We ran r2SCAN+rVV10 on B4 MgS(21-30) and found that its surface energy σ is 0.76 J/m².

We ran r2SCAN+rVV10 on La₃N₂(131) (space group #12) and found that its surface energy σ is 0.77 J/m².

We ran r²SCAN on Pb₂SbCl(10-14) (space group #166) and found that its surface energy σ is 0.25 J/m².

We ran r²SCAN on NbYN₂(10-11) (space group #194) and found that its surface energy σ is 2.28 J/m².